{"formula": "Ba2PN3", "sg": "P-1, no. 2", "xc": "DFT (LDA)", "calculated E_gap [eV]": 1.72}
{"formula": "CsBr2", "sg": "I4/mmm", "case": "(110) surface, 6.9 Å film", "xc": "DFT (r2SCAN)", "VBM depth below vacuum [eV]": 5.84}
{"formula": "Cd3S2O", "sg": "Cc", "xc": "hybrid DFT (HSE06)", "mass per unit volume [g/cm^3]": 5.255, "mean nearest-neighbor separation [angstrom]": 2.320, "lattice parameter along the a axis [angstrom]": 11.89, "b-axis length [angstrom]": 6.955, "c [angstrom]": 7.468, "conventional-cell β [°]": 121.3}
{"formula": "CaBi2RuO6", "sg": "R3", "case": "neutral Bi vacancy (site 1 of 2), 30-atom cell", "xc": "DFT (PBEsol)", "density of states within about 0.4 eV of the Fermi energy [states/eV per atom]": 0.286, "spin polarization around the Fermi energy [%]": 0.52, "total spin magnetic moment of the cell [Bohr magnetons]": 8.291, "maximum spin magnetic moment on a single atom [Bohr magnetons]": 1.524}
{"formula": "Li2CrO2F", "sg": "P-3m1", "case": "neutral O interstitial, 24-atom cell, from the pure elements", "xc": "DFT (r2SCAN)", "remark": "not the ground state", "defect formation enthalpy ΔHf [eV]": 2.63}
{"formula": "stannite HgCu2GeS4", "case": "Cd atom occupying a Cu lattice site, 1-in-8 replacement", "xc": "PBEsol+D3(BJ)", "calculated occupied-unoccupied gap [eV]": 0.000}
{"formula": "NiPt8", "sg": "I4/mmm, no. 139", "xc": "hybrid DFT (HSE06)", "remark": "doubtful", "total magnetic moment per atom [μB per atom]": 0.50}
{"formula": "Sn3Co2 (0001) surface", "sg": "P63/mmc, no. 194", "case": "6.3 Å slab", "xc": "r2SCAN+rVV10", "surface energy σ [J m⁻²]": 1.00}
{"formula": "Cr2C", "sg": "I4/mcm", "xc": "DFT (r2SCAN)", "mean atomic volume [A^3/atom]": 8.9}
{"formula": "Rh2Mg", "sg": "P63/mmc, no. 194", "xc": "PET-OMAD-S (machine-learned potential)", "remark": "without LO-TO splitting", "highest phonon wavenumber at q = 0 (without LO–TO splitting) [cm⁻¹]": 330}
{"formula": "Zr4Ca3SrO12", "sg": "Pm, no. 6", "xc": "DFT (PBEsol)", "median of the optical transition energies [eV]": 7.931, "mixing energy relative to SrZrO3 and CaZrO3 in the Pnma structure [meV per atom]": 6.409}
{"formula": "AlCu2Ca (10-10) surface", "sg": "P63/mmc, no. 194", "case": "7.3 Å slab", "xc": "DFT (LDA)", "remark": "doubtful: it includes the strain energy of another functional's geometry", "surface energy σ [J m⁻²]": 1.70}